Simulation summary

Formula  Symmetry  Case  Functional  Remark  Surface energy [J/m2]
KAg$_{2}$AsO$_{4}$  I$\bar{4}$2m, tetragonal  (1 0 0) slab, slab thickness = 8.8 Å  r2SCAN+D4  -  0.5
L10 NiFe  -  (1 1 0) slab, slab thickness = 3.6 Å  PET-OMat-S (machine-learned potential)  -  2.4
W$_{2}$GeSi$_{3}$  Amm2, orthorhombic  (0 1 0) slab, slab thickness = 9.2 Å  DFT-PBEsol  doubtful: it includes the strain energy of another functional's geometry  2.4
Zr$_{3}$N$_{2}$  R$\bar{3}$c, rhombohedral  (0001) slab, slab thickness = 10.4 Å  revPBE  doubtful: it includes the strain energy of another functional's geometry  2.3
Ta2NbGe6  C222  (001) surface, 6.7 Å film  DFT-PBEsol  -  2.1
Mg$_{4}$ZnO$_{5}$  C2/m, monoclinic  (1 0 0) slab, slab thickness = 17.2 Å  r2SCAN+rVV10  doubtful: it includes the strain energy of another functional's geometry  3.5
NiAs-type CrSb  P6$_{3}$/mmc, hexagonal  (10$\bar{1}$0) slab, slab thickness = 3.5 Å  DFT (r2SCAN)  doubtful: it includes the strain energy of another functional's geometry  0.9
MgAl  P2/m, monoclinic  (0 0 1) slab, slab thickness = 15.1 Å  MACE-MPA-0 (machine-learned potential)  -  0.6